Computed values

PBEsol predicts that Pt3Se4Te2 (C2/m) (remark: doubtful: it relaxed to a cell whose proportions differ from the given one's by over 8%; without LO-TO splitting) has a highest optical phonon frequency at Γ of 211 1/cm.
MACE-MPA-0+D3(BJ) (machine-learned potential) predicts that CeOS (P3m1) (remark: without LO-TO splitting) has a highest optical phonon frequency at Γ of 380 1/cm.
PBEsol gives NiCoVSi3 (R3m) (remark: without LO-TO splitting) a highest optical phonon frequency at Γ of 384 1/cm.
PET-OMat-S (machine-learned potential) predicts that Al5Cu3Ir (Imm2) (remark: without LO-TO splitting) has a highest optical phonon frequency at Γ of 351 1/cm.
PET-OMat-S (machine-learned potential) predicts that AlPt2Mg (P21) (remark: without LO-TO splitting) has a highest optical phonon frequency at Γ of 341 1/cm.
PET-OMAD-S (machine-learned potential) predicts that Al2NP (R3m) (remark: without LO-TO splitting) has a highest optical phonon frequency at Γ of 646 1/cm.
PET-OMat-S (machine-learned potential) predicts that Pd2GeSi (Pmn21) (remark: without LO-TO splitting) has a highest optical phonon frequency at Γ of 348 1/cm.
PET-MAD-S 1.6+D3(BJ) (machine-learned potential) predicts that CsLaNF (R3m) (remark: without LO-TO splitting) has a highest optical phonon frequency at Γ of 388 1/cm.
PET-MAD-S 1.6 (machine-learned potential) gives Hf5ZrN6 (P-62m) (remark: without LO-TO splitting) a highest optical phonon frequency at Γ of 635 1/cm.
PET-OMat-S (machine-learned potential) gives Bi3Ga2In (I-4m2) (remark: without LO-TO splitting) a highest optical phonon frequency at Γ of 170 1/cm.
PET-OMat-S (machine-learned potential) gives Co6Ru (C2/m) (remark: without LO-TO splitting) a highest optical phonon frequency at Γ of 236 1/cm.
PET-OMat-S (machine-learned potential) gives Nb2TaCN2 (Immm) (remark: without LO-TO splitting) a highest optical phonon frequency at Γ of 718 1/cm.
PET-OMAD-S (machine-learned potential) predicts that GeSi2C2Sn (P3m1) (remark: without LO-TO splitting) has a highest optical phonon frequency at Γ of 777 1/cm.
PET-OMat-S (machine-learned potential) predicts that YScInN3 (Imm2) (remark: without LO-TO splitting) has a highest optical phonon frequency at Γ of 520 1/cm.
PET-MAD-S 1.6 (machine-learned potential) predicts that IrSbS (Pmn21) (remark: without LO-TO splitting) has a highest optical phonon frequency at Γ of 336 1/cm.
EAM (force field) predicts that Fe3CoPdNi (Cm) (remark: without LO-TO splitting) has a highest optical phonon frequency at Γ of 268 1/cm.